PtNiSi2 [P2_1/m] by Eliashberg theory (on r2SCAN's linear response, with PBEsol's spin-orbit correction) => Sommerfeld coefficient γ (r2SCAN, SOC-corrected where applicable) 5.43 mJ/(mol K²), anisotropic Eliashberg Tc (r2SCAN, with any spin-orbit correction) 0.6 K, electron-phonon coupling constant λ 0.43, superconducting critical temperature Tc from the isotropic Eliashberg equations 0.6 K, r2SCAN London penetration depth λL in the clean limit, including any SOC correction 51 nm, clean-limit coherence length 908 nm
SrCd3O4 [Cmmm] by Boltzmann equation in r2SCAN => mean relative phonon linewidth at 300 K (r2SCAN) 8.1 %
AlW2B2 [Cmmm] by r2SCAN => highest zone-centre vibrational wavenumber excluding the longitudinal-optical (LO) shift 734 cm-1, wavenumber of the softest optical phonon 160 cm-1, root mean square phonon frequency ω_rms 406 cm-1
ordered In0.5Ga0.5Bi [I-42d] by r2SCAN+rVV10 => cell volume per atom 34.6 Å³/atom
IrAl2O6 [P4_2/mnm] by r2SCAN => density 6.67 g/cm3, formation energy with respect to competing phases 42 meV atom⁻¹, cohesion energy 5.62 eV per atom
SiSe [C2/m] by HSE06 with spin-orbit coupling where it matters, at 300 K => conduction-band DOS effective mass from HSE06 0.45 m₀
Fe16Zr6Si7 [I4/mmm] by r2SCAN => total magnetic moment per atom 0.00 Bohr magnetons per atom
alpha-quartz germanium(IV) oxide by r2SCAN => calculated energy band gap 4.22 eV; vs observed: band gap 6.6 eV (hexagonal, quartz type)
Cu2BaO2 [I4_1/amd] by HSE06 => calculated energy band gap 2.59 eV
Y4AuGa12 [Im-3m] by r2SCAN => formation energy from the elements -0.59 eV per atom
Ho2Rh3Sn5 [Cmc21], (010) surface by r2SCAN => surface energy per unit area 1.03 J/m²
Ga2AgAsSe2 [I-4m2] by derived from AMSET without the carriers' screening of phonons (r2SCAN's bands fitted to HSE06's, with spin-orbit coupling), and from the phonons' Boltzmann equation (r2SCAN) => figure of merit zT at 600 K and optimal electron doping, with κl scaled from its 300 K value 0.392
IrAg6F12 [R-3] by r2SCAN => modulus of elasticity in shear 10 GPa, modulus of elasticity in tension 28 GPa
Hg2Tb [P6/mmm] by r2SCAN+D4 (remark: 4f moments left out; the magnetic order is undecided) => total magnetic moment per atom 0.07 Bohr magnetons per atom
yttrium oxytungstate (Y2WO6) [P2/c] by r2SCAN => lattice thermal conductivity κa at 300 K from r2SCAN BTE calculations 4.38 W/mK, lattice thermal conductivity along the b axis at 300 K (BTE, r2SCAN) 5.72 W/mK, lattice thermal conductivity along [001] at 300 K obtained by solving the BTE with r2SCAN force constants 4.19 W/mK, phonon MFP at 50% of cumulative κL at 300 K from the Boltzmann transport equation with r2SCAN 41.2 nm, isotope-pure κph at T = 300 K, averaged over directions (BTE, r2SCAN) 4.75 W/mK, 4ph scattering rate Γ_4ph normalised by the total rate for heat-carrying modes at 300 K (BTE with r2SCAN force constants) 3.1 %
WZn2O4 [C2/c] by HSE06 with independent particles => ε∞ (HSE06-IPA) 5.79, absorption coefficient α at λ = 248 nm from the HSE06 band structure 25.03 per μm